DFT results

We ran r2SCAN on an O atom (bonded to 1 In and 3 Zn; 3.33 Å from the defect) at an O vacancy holding one H (charge -1; as H on metal; the missing O was bonded to 1 In and 3 Zn; nearest metals Zn at 1.6 Å, Zn at 1.8 Å, In at 2.0 Å, Zn at 2.2 Å and Zn at 3.1 Å) in In-Ga-Zn oxide (amorphous, 5:1:6 metal atomic ratio) (remark: such values missed their lab check; a learned potential made the glass; it may ionize in a larger cell; metals trap two of the electrons, and in HSE06 such forms are almost never as stable as charge +1) and found that its ¹⁷O quadrupole coupling C_Q (eQV_zz/h) is -2.89 MHz and its electric field gradient asymmetry parameter is 0.41.